Ta2Ni3Ru3 (No. 47)
functional: r2SCAN
G: 129 GPa
Young's modulus (Y): 332 GPa
Poisson ratio: 0.29
density: 13.1 g/cc
B: 267 GPa
Ranganathan–Ostoja-Starzewski anisotropy index: 0.69

C7H2AgI3O2 (No. 14)
functional: r2SCAN+rVV10
G: 8.5 GPa
Young's modulus (Y): 21.6 GPa
Poisson ratio: 0.27
density: 3.89 g/cc
B: 13.9 GPa
Ranganathan–Ostoja-Starzewski anisotropy index: 3.2

Ti6Co2Ni (No. 69)
functional: r2SCAN
G: 74.5 GPa
Young's modulus (Y): 190 GPa
Poisson ratio: 0.28
density: 5.92 g/cc
B: 142 GPa
Ranganathan–Ostoja-Starzewski anisotropy index: 0.20

Ag5SeF2 (Cm)
functional: r2SCAN
G: 10.6 GPa
Young's modulus (Y): 30.3 GPa
Poisson ratio: 0.42
density: 8.04 g/cc
B: 65.0 GPa
Ranganathan–Ostoja-Starzewski anisotropy index: 2.0

HfZrIrPd (No. 216)
functional: r2SCAN
G: 25.9 GPa
Young's modulus (Y): 74.3 GPa
Poisson ratio: 0.43
density: 13.2 g/cc
B: 183 GPa
Ranganathan–Ostoja-Starzewski anisotropy index: 4.8

Y2FeRhGa4 (Amm2)
functional: r2SCAN
G: 50.5 GPa
Young's modulus (Y): 130 GPa
Poisson ratio: 0.29
density: 7.12 g/cc
B: 100 GPa
Ranganathan–Ostoja-Starzewski anisotropy index: 0.58

BaInGe (No. 194)
functional: r2SCAN
G: 27.5 GPa
Young's modulus (Y): 67.1 GPa
Poisson ratio: 0.22
density: 5.70 g/cc
B: 38.5 GPa
Ranganathan–Ostoja-Starzewski anisotropy index: 0.46

Li2Ca2P6O18·8H2O (No. 2)
functional: r2SCAN
G: 19.8 GPa
Young's modulus (Y): 50.8 GPa
Poisson ratio: 0.28
density: 2.25 g/cc
B: 36.3 GPa
Ranganathan–Ostoja-Starzewski anisotropy index: 1.2